* Co4Ge4ScSn2 (I-42m), (001) facet, 12.4 Å thin film: DFT-PBEsol workfunction 4.88 eV
* NbPt, (100)-cut slab, about 9 Å thick, with titanium in place of the outermost niobium: DFT-PBEsol workfunction 4.44 eV
* InPd4Sb3, (010)-cut slab, film thickness ~11 Å, plane indexed on the ordered lattice: DFT-PBEsol (remark: doubtful: the cells may differ in a second way, such as a distortion that only some of them made, so their differences needn't come from the stated change) workfunction 4.76 eV
* Cu2TiTe3, I substituting for Te (next to 3 Cu and 2 Ti) in a sheet, 16.7% I: PBEsol+SOC (remark: doubtful) workfunction 4.03 eV